Calculated properties

Q: What does DFT-LDA give for a 3-layer stack of WS2 in AbA BcB AbA stacking (sites lettered from the bottom, anions in capitals, in an applied vertical field D/ε0, positive upward, atoms held fixed, steps are vacuum above minus below, without the applied field's own drop) (remark: not checked against measurements)?
A: The ΔV at D/ε0 = 2 V/nm is 3104.9 mV.